Nb₂GeSe₂ (space group R3̄m), under uniaxial strain of -1.2% in the [11̄00] direction | rev-vdW-DF2 | volume 20.5 Å³/atom
Li₃NpS₄ (space group Fmmm) | MACE-MPA-0 (machine-learned potential) | volume 18.7 Å³/atom